Calculated properties

The etch step Cl2(g) → Cl (on the site's neighbour Si) + Cl (on the site's own Si), with the surface's Si-Si parted (the first reaction of Cl2 near the Si-O back bond of (*O)(*Si)(*SiCl)SiCl; O inserted in one of its back bonds) on (2×1)-reconstructed Si(100) surface with each dimer atom capped by a single Cl (1.18 nm² cell) was studied in rev-vdW-DF2//r²SCAN+rVV10 (remark: not checked against measurements), where its initial-state adsorption energy Ead (negative for binding) equals -0.21 eV and its E(product) − E(separated reactants) equals -2.20 eV.
The reaction O-H* + GeMe4 → O-GeMe3* + CH4 (first ligand exchange) on α-cristobalite SiO2(101) with a single-silanol density of 4.9 nm⁻² (1.63 nm² cell) was studied in HSE06-D3(BJ)//r²SCAN+rVV10 (remark: not checked against measurements), where its reactant Ead (negative for exothermic adsorption) equals -0.51 eV, its reaction energy with reactants and products at infinite separation equals -1.17 eV, its pre-desorption reaction energy E_rxn (vs. separated reactants) equals -1.35 eV and its energy change on desorption of the product molecule (adsorbed → gas) equals 0.17 eV.